When the reaction [CH3S]* + MoCl5 → Cl* + [CH3S]MoCl4 at a full inhibitor layer of methanethiol (bound by MeSH → CH3S* + ½ H2; 8.1 per nm²), less one molecule per cell, on bare W(110) (1.48 nm² cell) is calculated with r²SCAN+rVV10 (remark: not checked against measurements; the reference layer relaxed to a lower form), the reaction energy (from the separated reactants to the separated products) is -0.45 eV.
We ran harmonic transition-state theory on rev-vdW-DF2 on conversion of surface-bound cyclo[C(CHCH2)CHCHCHCH] to cyclo[C(CHCH)CHCHCHCH] by O adatoms, with OH* as co-product, on Ru(0001) (remark: this method missed its lab check on barriers) and found that its log10 of the forward rate constant in s⁻¹ (200 °C, per site at unit coverages) is -2.8, its log10 of the forward rate constant in s⁻¹ (300 °C, per site at unit coverages) is 0.0, its log10 of the forward rate constant in s⁻¹ (400 °C, per site at unit coverages) is 2.0 and its log10 of the backward rate constant in s⁻¹ (300 °C, per site at unit coverages) is 4.1.
When adsorbed H2O2 on amorphous InGaZnO4 at an OH coverage of 6.9 groups per nm² (adsorbed as the whole molecule, 0.86 per square nanometre) is calculated with r²SCAN+rVV10 (remark: one small patch, and a learned potential made the glass; the surface is metastable, as it has a lower form), the shortest bond from adsorbate O to surface Ga is 2.32 Å, the shortest hydrogen bond (O-H···O, from the adsorbate's H to the acceptor) is 1.52 Å, the largest change in O-H bond length on adsorption is 0.058 Å and the largest change in O-O bond length on adsorption is 0.005 Å.
We ran HSE06 (partly with r²SCAN force constants) + T-matrix and Boltzmann transport on a F(As) center in cubic BAs [F-43m] (q = +1, spin 1/2, with off-center relaxation of F, defects at 1×10²⁶ m⁻³, phonon-electron scattering omitted) (remark: the same calculation in r2SCAN missed its lab check on dopants that give free carriers; leaves out scattering by the defect's spin or reorientation; from a small supercell, whose images affect the defect strongly) and found that its mean phonon-defect scattering rate (1.5 THz) is 1.9 ns⁻¹, its mean phonon-defect scattering rate (2 THz) is 7.3 ns⁻¹, its mean phonon-defect scattering rate (3 THz) is 120 ns⁻¹, its mean phonon-defect scattering rate (4 THz) is 120 ns⁻¹, its mean phonon-defect scattering rate (6 THz) is 100 ns⁻¹ and its mean phonon-defect scattering rate (8 THz) is 110 ns⁻¹.
When Pbcn HfO2 (epitaxially strained to the (111) plane of the polar phase at +3% biaxial strain, in its own lowest-energy orientation) is calculated with r²SCAN (remark: not checked against measurements), the energy relative to the polar Pca21 film is -10.4 meV per formula unit.
We ran optB88-vdW//r²SCAN+rVV10 on the reaction HfI4 → HfI3* + I* on bare cubic TaN(100), distorted (1.54 nm² supercell) (remark: r2SCAN+rVV10 missed its lab check on barriers; a structure isn't fully relaxed; its electronic state is in doubt; the ideal slab's distortion is peculiar to this cell) and found that its transition-state energy (relative to the separated reactants) is -3.40 eV.
We ran G₀W₀@r²SCAN + r²SCAN+rVV10 relaxation energies on a Si(i) center in 2H-WS2 (remark: a lower state may be missing; not converged with the cell's size; not checked against measurements) and found that its transition level above valence band (+2/+1) is 0.75 eV.
We ran ωB97M-V/SMD//B3LYP-D4 on the aqueous cleavage of the Si-O bond of Si(OH)2-O in the ring Si(OH)2O(Si(OH)2O)3 (a cluster model of SiO2) by HF2⁻ (3 further explicit waters, etchant at 1 mol/L, associative path) (remark: this method missed its lab check) and found that its gas-phase electronic part of the Gibbs energy barrier at 25 °C is -50.7 kJ/mol, its continuum solvation part of the Gibbs energy barrier at 25 °C is 90.7 kJ/mol, its zero-point part of the Gibbs energy barrier at 25 °C is 2.2 kJ/mol, its thermal enthalpy part of the Gibbs energy barrier at 25 °C is -3.0 kJ/mol and its entropic (-TΔS) part of the Gibbs energy barrier at 25 °C is 6.9 kJ/mol.
We ran transition-state theory on r²SCAN+rVV10 (no better than guessing on published processes) on the initial uptake of (cyclopentadienyl)tris(dimethylamido)hafnium after the inhibitor hexafluoroacetylacetone (enol) (100 Pa; a layer with a one-molecule gap in each cell wherever it stays) on clean W(110) compared with amorphous SiO2 with an OH density of 4.1 nm⁻² (precursor supplied at 10 Pa) (remark: this method missed its lab check on sticking probabilities; first steps on ideal surfaces, not a film's selectivity; one patch of a glass that a learned potential made; the slab has a lower form; this approach missed its lab check on selectivity; uptake on W(110) may be too high) and found that its log10 of the uptake rate on W(110) over that on SiO2 (150 °C) is 0.0, its log10 of the uptake rate on W(110) over that on SiO2 (250 °C) is 0.0 and its log10 of the uptake rate on W(110) over that on SiO2 (350 °C) is 0.0.
When cubic Nb [Im-3m] is calculated with RPBE on rescaled r²SCAN geometries (remark: not checked against measurements), the bulk ballistic conductance per area at 300 K (along [100]) is 1.89 ×10¹⁵ S/m².
We ran HSE on a-InGaZnO (In:Ga:Zn = 1:4:1) with one O atom replaced by N (O site originally coordinated by two Ga at 1.87 and 2.10 Å and one In at 2.18 Å) (remark: a learned potential made the glass; not checked against measurements, and a related check on crystals missed; one site in one model) and found that its transition level above valence band (+1/-1) is 1.93 eV.
We ran r²SCAN on a Zn atom (neighbours O at 1.90, 1.91 and 2.06 Å; nearest metal Zn at 2.86 Å; 1.9 Å from the defect) at an O vacancy (charge +1; the missing O was bonded to 1 In and 2 Zn; nearest metals Zn at 1.9 Å, In at 2.0 Å, Zn at 2.9 Å, Zn at 3.3 Å and Zn at 3.4 Å) in amorphous In-Zn mixed oxide with a molar In-to-Zn ratio of 1:2 (remark: not checked against measurements; a learned potential made the glass; it may ionize in a larger cell; the isotropic part lacks core polarization; this form is never the stable one in HSE06) and found that its isotropic ⁶⁷Zn hyperfine coupling is 102 MHz, its principal ⁶⁷Zn hyperfine value (smallest in size) is 94.0 MHz, its principal ⁶⁷Zn hyperfine value (middle in size) is 99.0 MHz and its principal ⁶⁷Zn hyperfine value (largest in size) is 112 MHz.
When an isolated slab with 7 metal-atom layers built from bulk P21/c Hf0.5Zr0.5O2 in the (101) orientation (Hf/Zr/Hf/Zr plane sequence, bare faces) is calculated with r²SCAN+rVV10 (remark: not checked against measurements), the mean bond length of O bound to 2 cations (at the surface) is 1.99 Å, the mean Bader charge of O bound to 2 cations (at the surface) is -1.26 e, the mean bond length of O bound to 3 cations (at the surface) is 2.12 Å, the mean Bader charge of O bound to 3 cations (at the surface) is -1.32 e, the mean bond length of O bound to 4 cations (at the surface) is 2.19 Å and the mean Bader charge of O bound to 4 cations (at the surface) is -1.36 e.
We ran r²SCAN on the F dopant at the O site of amorphous Ga-Zn-O with cation ratio Ga:Zn = 5:1 (fluorine incorporated as fluoride, bridging two gallium atoms at 1.91 and 1.91 Å, defect charge +1) (remark: a learned potential made the glass) and found that its highest harmonic wavenumber of the defect's atoms, with the host held is 520 cm-1 and its Bader charge of that F is -0.79 e.
When Ag migration by the vacancy mechanism in TaC [Fm-3m] (on C's site, paired with a vacancy of C, rich limits set by the pure elements or spontaneous vacancies, ignoring other compounds) is calculated with optB86b-vdW on r²SCAN geometries (remark: the same calculation in r2SCAN missed its lab check; diffusion in real samples may be far faster), the activation energy of diffusion with equilibrium vacancies (Ta-rich) is 3.17 eV and the activation energy of diffusion with equilibrium vacancies (C-rich) is 3.77 eV.
When gaseous Ta(iPr)F4⁺ (doublet, cation of: tetrafluoro(isopropyl)tantalum) is calculated with ωB97X-D3(BJ), the highest Hirshfeld spin population on one F atom is 0.04.
We ran PBEsol ΔSCF on r²SCAN+rVV10 geometries on a C atom (bonded to H and 2 C; one of 2 alike) of intact adsorbed benzotriazole on bare Si(100), with buckled dimers (p(2×2)) (coverage 0.85 per nm²) (remark: not checked against measurements; less sure, as electrons probably drifted into a level that the hole pulls down) and found that its core-level C 1s binding-energy shift (relative to C bonded to H and 2 C in gaseous benzotriazole, 1.38 and 1.39 Å from its heavy neighbours) is -0.73 eV.
We ran r²SCAN+rVV10 on lone Ag atom on a substrate-free pristine 1T-TiS2 single layer (at the energy maximum along the penetration reaction coordinate) and found that its deformation energy of the sheet is 3.20 eV.
When the gas-phase reaction Al(CH3CH(CH2)CH3)2(CH3O) → Al(CH3CH(CH2)CH3)2 + CH3O is calculated with a collision-limit estimate on ωB97M(2)//PBE0-D3(BJ) with Lindemann falloff (remark: not checked against measurements), the log10 of an upper bound on the rate constant in s⁻¹ (300 °C, in 100 Pa of N2) is -25.7.
When F trapped at a vacancy of Ti in TiAl3 [I4/mmm] is calculated with r²SCAN (remark: not checked against measurements), the log10 of the vacancies per host atom needed to trap half of the F (100 °C) is -23.0, the log10 of the vacancies per host atom needed to trap half of the F (400 °C) is -13.3 and the log10 of the vacancies per host atom needed to trap half of the F (800 °C) is -8.8.
We ran HSE on wurtzite Al0.75Sc0.25N with Ca on 4.17% of the cation sites and Zr on 4.17% of the cation sites (stress-free, one quasi-random Al32Sc12Zr2Ca2N48 cell) (remark: not checked against measurements) and found that its lattice constant a is 3.274 Å and its lattice constant c is 5.023 Å.
We ran r²SCAN-D4/SMD//B3LYP-D4 on the aqueous cleavage of the Ge-Ge bond of Ge(GeH3)2(OH)-GeH3 (a cluster model of germanium) by HF2⁻ (3 further explicit waters, etchant at 1 mol/L, direct path with no adduct) (remark: this method missed its lab check) and found that its Gibbs energy of the reactant complex relative to the separated reactants (25 °C) is 15.3 kJ/mol, its Gibbs energy of the first transition state relative to the separated reactants (Ge-F forms and Ge-Ge breaks, 25 °C) is 116.2 kJ/mol, its Gibbs energy of the intermediate relative to the separated reactants (with the bond broken and a new group on the center, 25 °C) is 110.7 kJ/mol, its Gibbs energy of the second transition state relative to the separated reactants (3 H transfers, 25 °C) is 114.3 kJ/mol and its Gibbs energy of the product complex relative to the separated reactants (25 °C) is 16.4 kJ/mol.
We ran rev-vdW-DF2 on SiH3(NMe2) adsorbed on bare RuAl(110) (adsorbed as the whole molecule, 1.00 per square nanometre) (remark: the same calculation in r2SCAN+rVV10 missed its lab check; at best metastable, as a reacted form is lower in r2SCAN+rVV10) and found that its adsorption energy (negative if bound) is -1.02 eV.
When TiO2 in the anatase structure with Ti-site substitution of 1 Si per 8 f.u. (stress-free, space group P-42m, the ideal anatase cell's axes a ≤ b, single domain at 0 K and fixed strain) is calculated with r²SCAN+rVV10 with PBEsol's Born charges and ε∞ (remark: this method missed its lab check), the mean static permittivity is 36.6, the static permittivity along a is 43.0, the static permittivity along b is 43.0 and the static permittivity along c is 23.8.
We ran RPBE ΔSCF on r²SCAN+rVV10 geometries on a C atom (in C4MoO4; bonded to O and Mo; one of 2 alike) of reacted Mo(CO)6 (split into C4MoO4 (on Rh) and 2 × CO (on Rh)) on clean Rh(111) (surface coverage 1.01 nm⁻²) (remark: not checked against measurements; other products may be lower) and found that its core-level C 1s binding-energy shift (relative to C bonded to O and Mo in gaseous hexacarbonylmolybdenum, after adding the adsorbate-free surface's work function) is -3.12 eV.
We ran scalar-relativistic LDA on an isolated neutral Sb–Xe atom pair (lowest-energy electronic solution found, vs. two non-interacting atoms) (remark: not checked against measurements) and found that its interaction energy (0.8 Å apart) is 779.8 eV, its interaction energy (0.9 Å apart) is 498.3 eV, its interaction energy (1 Å apart) is 321.2 eV, its interaction energy (1.1 Å apart) is 211.8 eV, its interaction energy (1.2 Å apart) is 143.5 eV and its interaction energy (1.3 Å apart) is 99.28 eV.
We ran r²SCAN on an O atom (bonded to 4 In; to 3 In without the defect; 2.75 Å from the defect) at interstitial H (charge +1; as a hydroxyl; nearest metals In at 2.7 Å, Ga at 2.7 Å, In at 2.7 Å, Ga at 2.8 Å and In at 2.9 Å) in amorphous In-Ga oxide (In:Ga = 1:1) (remark: not checked against measurements; a learned potential made the glass; includes a lasting rearrangement of the glass; without the cell's charged background, about 0.2 eV higher per unit of positive charge; with the core hole its sign may differ) and found that its initial-state O 1s binding-energy shift (relative to its element's mean in the defect-free film) is 0.52 eV and its initial-state O 1s binding-energy shift (relative to the same atom without the defect) is 0.77 eV.
We ran r²SCAN+rVV10 on rescaled rev-vdW-DF2 geometries on Ir in place of one Cu atom in the top plane of the Cu(111) surface (remark: the same calculation in rev-vdW-DF2 missed its lab check on pure metals) and found that its substitution energy (Ir taken from solid Ir, Cu returned to solid Cu) is 0.44 eV and its segregation energy (from the like site 4.1 Å deep, negative if this site is favored) is 0.27 eV.
When Hf0.5Zr0.5O2 (polar orthorhombic Pca2₁) doped with Ga on 6.25% of the cation sublattice and charge-balanced by vacancies on 1.56% of O sites (coherent with the (001) plane of the polar phase at 0% biaxial strain, in its own most stable orientation, one SQS supercell (Hf15Zr15Ga2O63)) is calculated with LDA (remark: not checked against measurements), the shortest edge of the pseudocubic cell is 4.986 Å, the middle edge of the pseudocubic cell is 5.012 Å and the longest edge of the pseudocubic cell is 5.185 Å.
When orthorhombic Pca2_1 Hf0.5Zr0.5O2:La (6.25% of cation sites) with compensating vacancies on 1.56% and additional uncompensated vacancies on 3.12% of the O sites (cell and ions relaxed to zero stress, single Hf15Zr15La2O61 SQS cell, single-domain state, 1 along the long axis, 3 along P measured from the fluorite phase) is calculated with r²SCAN (remark: not checked against measurements), the elastic constant C44 is 86 GPa, the elastic constant C55 is 76 GPa and the elastic constant C66 is 107 GPa.
When the gas-phase reaction [In(OiPr)3]2 → 2 In(OiPr)3 is calculated with r²SCAN-D4//PBE0-D3(BJ) (remark: not checked against measurements), the dissociation enthalpy at 298 K is 220.4 kJ/mol.
When a freestanding 10-cation-layer (010) slab cleaved from bulk C2/m β-Ga2O3 (indexed with a = 12.2 Å, b = 3.0 Å, c = 5.8 Å, coverage of 2 NH3 per 69 Å² on each surface) is calculated with r²SCAN on r²SCAN+rVV10 geometries (remark: not checked against measurements), the surface energy (mean of both faces, relative to the crystal and free NH3 at 0 K) is 0.73 J/m2, the energy relative to the bulk β (C2/m) phase and free NH3 at 0 K is 158.6 meV per cation and the energy change from the bare film (per NH3 taken up, negative if favorable) is -1.710 eV.